Hf₅CuSb₃ (P6₃/mcm)
functional: DFT (r2SCAN)
antimony 5p occupation number per atom: 3.5
occupied Sb 5p band centre relative to EF: -4.13 eV